{"formula": "clean Ru(0001)", "case": "surface Ru atom (bonded to H and 9 Ru, and to C of the adsorbate; 0.1 Å above the adsorbate-free surface's top heavy atom; one of 3 alike) beside reacted Ru(EtCp)2 (split into C14H16Ru (on Ru) and 2 × H (on Ru)), at a coverage of 0.99/nm²", "xc": "r2SCAN on r2SCAN+rVV10 geometries", "remark": "other products may be lower", "Bader charge on Ru in the ground state [e]": 0.16, "QTAIM charge of Ru in the presence of the core hole, including the hole's charge [e]": -0.16, "CLS_max − CLS_min for Ru 3d5/2 over like atoms (initial state) [eV]": 0.08}